Crystal	System	Method	Result
third transition state in the aqueous oxidation of the Si-H bond of Si(SiH3)(OH)2-H (a cluster model of silicon) by peracetic acid	3 further explicit waters, etchant at 1 mol/L, multistep oxidation; at this point: H-O forms, Si-H breaks, O-O breaks and 3 H transfers	B3LYP-D4/C-PCM	Si(central)–H(leaving) bond length 1.585 angstrom; magnitude of the unstable-mode frequency 583 cm-1
gaseous SiH(vinyl)⁺	doublet, cation of: hydrido(vinyl)silicon	ωB97X-D3(BJ)	distance from central Si to ligand H 1.488 angstrom; distance from central Si to ligand C 1.792 angstrom; θ(C–Si–H) 121 deg
the first transition state in the aqueous oxidation of the Si-H bond of SiH-H on an edge of a ten-atom cage cut from silicon and capped with H, as on a (100) face (a cluster model of silicon) by HO2⁻	3 further explicit waters, etchant at 1 mol/L, multistep oxidation; at this point: Si-O forms	B3LYP-D4/C-PCM	Si(central)–H(leaving) bond length 1.484 angstrom; magnitude of the unstable-mode frequency 64 cm-1; length of the forming Si–O bond 2.509 angstrom; angle between the forming bond and the leaving-group bond 77 deg
gaseous SiH2(OSiMe3)⁺	singlet, cation of: dihydrido(trimethylsiloxo)silicon	ωB97X-D3(BJ)	distance from central Si to ligand H 1.470 angstrom; distance from central Si to ligand O 1.534 angstrom; H-Si-H angle (at the central atom) 121 degrees; H-Si-O angle (at the central atom) 120 degrees
second transition state in the aqueous cleavage of the Si-H bond of Si(GeH3)3-H (a cluster model of SiGe) by HF2⁻	3 further explicit waters, etchant at 1 mol/L, associative path; at this point: Si-H breaks and H transfer	B3LYP-D4/C-PCM	Si(central)–H(leaving) bond length 1.869 angstrom; magnitude of the unstable-mode frequency 363 cm-1
SiH2I2 + CH3OH → SiHI2OCH3 + H2 protolysis transition state in the gas phase	singlet path	ωB97X-D3(BJ)	breaking silicon–hydrogen bond distance 1.71 angstrom; order of the breaking silicon-hydrogen bond from Mayer analysis 0.57; breaking hydrogen–oxygen bond distance 1.14 angstrom; order of the breaking hydrogen-oxygen bond from Mayer analysis 0.49; length of the forming Si–O bond 1.79 angstrom; Si–O Mayer bond order (forming bond) 0.77
transition state of the gas-phase addition Ta((CH3)3CN)(N(CH3)2)3 + SiH4 → TaH(SiH3NC(CH3)3)(N(CH3)2)3	singlet path	ωB97X-D3(BJ)	breaking silicon–hydrogen bond distance 1.60 angstrom; order of the breaking silicon-hydrogen bond from Mayer analysis 0.59; length of the forming Ta–H bond 2.00 angstrom; Ta–H Mayer bond order (forming bond) 0.34; length of the forming Si–N bond 1.94 angstrom; Si–N Mayer bond order (forming bond) 0.61
SiH2Cl2 + HCl → SiHCl3 + H2 protolysis transition state in the gas phase	singlet path	ωB97X-D3(BJ)	breaking silicon–hydrogen bond distance 1.67 angstrom; order of the breaking silicon-hydrogen bond from Mayer analysis 0.46; breaking hydrogen–chlorine bond distance 1.67 angstrom; order of the breaking hydrogen-chlorine bond from Mayer analysis 0.30; length of the forming Si–Cl bond 2.44 angstrom; Si–Cl Mayer bond order (forming bond) 0.65